DFT results

| Crystal | Space group | Theory | Cr-site bond length averaged over the 14 nearest neighbours [Å] |
|---|---|---|---|
| CrNb4 | C2/m | r2SCAN | 2.952 |